transition-state theory on HSE06-D3(BJ)//r²SCAN+rVV10 (no better than guessing on published processes) predicts that the initial uptake of HfCl4 after the inhibitor trimethoxy(propyl)silane (100 Pa; a full layer wherever it stays) on Cu2O(100) (native Cu oxide model, 5.6 bridging OH/nm²) vs. a-SiO2 (4.1 OH/nm²) (precursor at 10 Pa) (remark: r2SCAN+rVV10 missed its lab check on sticking probabilities; first steps on ideal surfaces, not a film's selectivity; one patch of a glass that a learned potential made; the slab has a lower form; this approach missed its lab check on selectivity) has a log₁₀ of the uptake-rate ratio of oxidized Cu to SiO2 at 150 °C of 0.0, a log₁₀ of the uptake-rate ratio of oxidized Cu to SiO2 at 250 °C of 0.0 and a log₁₀ of the uptake-rate ratio of oxidized Cu to SiO2 at 350 °C of 0.0.